Computed values

Task: estimate the DFT-r2SCAN result for AlAsGaP (R3m) (300 K).
Answer: size of cubic forces relative to harmonic forces in per cent for classical thermal motion 15, percentage contribution of four-phonon processes to the scattering of heat-carrying phonons 8 and percentage of κ_lat carried by phonon coherences 0.00

Q: What does HSE06 with spin–orbit coupling give for As4Hf2Pd4Ti (Pm)?
A: The undoped electrical conductivity over relaxation time along the best-conducting direction at 300 K is 24 ×10¹⁸ per Ω m s, the undoped electrical conductivity over relaxation time along the best-conducting direction at 600 K is 26 ×10¹⁸ per Ω m s, the undoped electrical conductivity over relaxation time along the best-conducting direction at 900 K is 31 ×10¹⁸ per Ω m s, the undoped σ/τ along the second-best conducting axis at 300 K is 12 ×10¹⁸ per Ω m s, the undoped σ/τ along the second-best conducting axis at 600 K is 15 ×10¹⁸ per Ω m s and the undoped σ/τ along the second-best conducting axis at 900 K is 17 ×10¹⁸ per Ω m s.